Formula & Space group & Theory & Result \\
\hline
YVO3 & P63cm & r2SCAN+U & first-neighbor distance r(V–O) 1.88 Å; first-neighbor distance r(Y–O) 2.23 Å \\
LaMgRu$_{2}$Ge$_{2}$ & P4mm & r²SCAN & first-neighbor distance r(Ru–Ge) 2.45 Å; first-neighbor distance r(Mg–Ru) 2.83 Å; first-neighbor distance r(La–Ru) 3.08 Å \\
Ca6Pt2N & P21/c & r²SCAN & first-neighbor distance r(Ca–N) 2.38 Å; first-neighbor distance r(Ca–Pt) 2.88 Å \\
La$_{3}$Au$_{4}$Zn$_{7}$ & C2/m & r²SCAN & first-neighbor distance r(Au–Zn) 2.62 Å; Zn–Zn nearest-neighbor distance 2.64 Å; first-neighbor distance r(La–Au) 3.09 Å; first-neighbor distance r(La–Zn) 3.13 Å \\
Y$_{3}$PtSn$_{3}$ & C2/m & r²SCAN & first-neighbor distance r(Pt–Sn) 2.66 Å; Sn–Sn nearest-neighbor distance 2.97 Å; first-neighbor distance r(Y–Sn) 3.03 Å; first-neighbor distance r(Y–Pt) 3.11 Å \\
Mo$_{2}$P$_{3}$ & C2/m & r²SCAN & P–P nearest-neighbor distance 2.22 Å; first-neighbor distance r(Mo–P) 2.41 Å \\
AgSn2TeSe2 & Cmc21 & r2SCAN+rVV10 & first-neighbor distance r(Ag–Se) 2.65 Å; first-neighbor distance r(Sn–Se) 2.67 Å; first-neighbor distance r(Ag–Te) 2.77 Å \\
Co$_{6}$Zn$_{5}$Ge & P2/m & r²SCAN & first-neighbor distance r(Co–Ge) 2.52 Å; first-neighbor distance r(Co–Zn) 2.53 Å \\
TaFeRuPt & Pmmm & r²SCAN & first-neighbor distance r(Fe–Pt) 2.67 Å; first-neighbor distance r(Ta–Ru) 2.67 Å \\
Ba$_{2}$Ag$_{4}$Zn$_{3}$In & P-4m2 & r²SCAN & first-neighbor distance r(Ag–Zn) 2.66 Å; first-neighbor distance r(Ag–In) 2.79 Å; first-neighbor distance r(Ba–Ag) 3.50 Å \\
SrY4S5 & C2/m & r²SCAN & first-neighbor distance r(Y–S) 2.72 Å; first-neighbor distance r(Sr–S) 2.87 Å \\
Pd$_{7}$Bi$_{2}$Te$_{2}$ & C2/m & r²SCAN & first-neighbor distance r(Pd–Te) 2.60 Å; first-neighbor distance r(Pd–Bi) 2.71 Å \\
Ta$_{3}$NbMn$_{8}$ & P3m1 & r²SCAN & Mn–Mn nearest-neighbor distance 2.42 Å; first-neighbor distance r(Ta–Mn) 2.88 Å; first-neighbor distance r(Nb–Mn) 2.89 Å \\
La3GaN & Imma & r2SCAN+rVV10 & first-neighbor distance r(La–N) 2.53 Å; first-neighbor distance r(La–Ga) 3.35 Å \\
InBi$_{5}$ & Cmmm & r2SCAN+rVV10 & Bi–Bi nearest-neighbor distance 3.30 Å; first-neighbor distance r(In–Bi) 3.34 Å \\
LaPt$_{3}$Ge & P4mm & r²SCAN & first-neighbor distance r(Pt–Ge) 2.39 Å; first-neighbor distance r(La–Pt) 3.03 Å \\
Tl$_{3}$Ca$_{2}$TaS$_{6}$ & C2/m & r2SCAN+rVV10 & first-neighbor distance r(Ta–S) 2.46 Å; first-neighbor distance r(Ca–S) 2.79 Å; first-neighbor distance r(Tl–S) 3.08 Å \\
MgHf$_{2}$ & I4/mmm & r²SCAN & Hf–Hf nearest-neighbor distance 3.03 Å; Mg–Mg nearest-neighbor distance 3.06 Å \\
C$_{20}$H$_{24}$N$_{8}$O$_{6}$S$_{6}$ & P-1 & r2SCAN+rVV10 & first-neighbor distance r(C–S) 1.73 Å \\
rhodium(IV) fluoride & Cmmm & r2SCAN+rVV10 & first-neighbor distance r(Rh–F) 1.86 Å \\
Li$_{5}$Mn$_{3}$Cr$_{2}$O$_{10}$ & P-1 & r2SCAN+U & first-neighbor distance r(Mn–O) 1.88 Å; first-neighbor distance r(Cr–O) 1.94 Å; first-neighbor distance r(Li–O) 1.98 Å \\
Mg6FeGa2 & P-62m & r²SCAN & first-neighbor distance r(Mg–Fe) 2.75 Å; first-neighbor distance r(Mg–Ga) 2.87 Å \\
Y$_{11}$Rh$_{4}$In$_{9}$ & Cmmm & r²SCAN & first-neighbor distance r(Y–Rh) 2.76 Å; first-neighbor distance r(Rh–In) 2.97 Å; first-neighbor distance r(Y–In) 3.17 Å \\
Na$_{2}$SrU$_{2}$O$_{7}$ & I4/mmm & r2SCAN+U & first-neighbor distance r(U–O) 2.03 Å; first-neighbor distance r(Na–O) 2.33 Å; first-neighbor distance r(Sr–O) 2.85 Å \\
strontium hafnium sulfide & C2/m & r2SCAN+rVV10 & first-neighbor distance r(Hf–S) 2.44 Å; first-neighbor distance r(Sr–S) 2.96 Å \\
RbAl(SeO$_{3}$)(SeO$_{4}$) & R-3m & r²SCAN & first-neighbor distance r(Se–O) 1.61 Å; first-neighbor distance r(Al–O) 1.85 Å; first-neighbor distance r(Rb–O) 3.12 Å \\
Hf$_{6}$GeBi$_{2}$ & P-62m & r²SCAN & first-neighbor distance r(Hf–Ge) 2.68 Å; first-neighbor distance r(Hf–Bi) 2.95 Å \\
Zr$_{6}$CoS$_{2}$ & Pnnm & r²SCAN & first-neighbor distance r(Zr–Co) 2.58 Å; first-neighbor distance r(Zr–S) 2.64 Å \\
RbNaPuS3 & P21/m & r2SCAN+rVV10 & first-neighbor distance r(Pu–S) 2.55 Å; first-neighbor distance r(Na–S) 2.79 Å; first-neighbor distance r(Rb–S) 3.19 Å \\
C$_{15}$H$_{13}$ClN$_{2}$O$_{3}$ & P-1 & r2SCAN+rVV10 & first-neighbor distance r(H–Cl) 2.10 Å \\
C$_{13}$H$_{13}$NO & P-1 & r2SCAN+rVV10 & first-neighbor distance r(H–O) 1.01 Å; first-neighbor distance r(H–N) 1.02 Å; first-neighbor distance r(C–H) 1.08 Å; first-neighbor distance r(C–O) 1.36 Å; C–C nearest-neighbor distance 1.39 Å \\
Y$_{5}$Te$_{8}$ & C2/m & r2SCAN+rVV10 & first-neighbor distance r(Y–Te) 2.99 Å \\